{"formula": "α-cristobalite SiO2(101) with 4.9 single silanols per nm²", "case": "reaction O-WF5* + Me2NNH2 → O-WF4(NHNMe2)* + HF (co-reactant's ligand exchange; following O-H* + WF6 → O-WF5* + HF; the grafted W is bonded to one O of the surface), 1.63 nm² cell", "xc": "r2SCAN+rVV10", "new W-N bond length in the product [angstrom]": 1.97, "new H-O bond length in the product [angstrom]": 0.97}